beta-Ga₂O₃, Sn dopant on a Ga site complexed with a Li dopant on a Ga site (Sn_Ga–Li_Ga), charge +1, spin 1, on the Ga site with 4 O at a mean 1.84 Å and the Ga site with 6 O at a mean 2.00 Å, about Cs symmetry, nucleus: Ga with 4 O at 1.81 to 1.89 Å, 1.89 Å from the atom with the most spin, mean of 2 alike | r2SCAN on HSE06 geometries (remark: the sign means little, as η is near 1) | ⁶⁹Ga quadrupolar coupling constant CQ 20.6 MHz
P substituting for Mo at the coincidence interface of tetragonal MoSi2(110) with N-terminated TiN(111), one solute atom per 0.71 nm², matched at 4:9 surface cells, rotated by 0.1°, TiN strained by 0.9% and 0.6% | r²SCAN (remark: not checked against measurements; an idealized interface, with no sites tried inside the TiN; the fracture surfaces are metastable) | free-surface segregation energy (substitutional, bulk MoSi₂ reference, solute on the MoSi₂ fracture face, negative = binding) -8.30 eV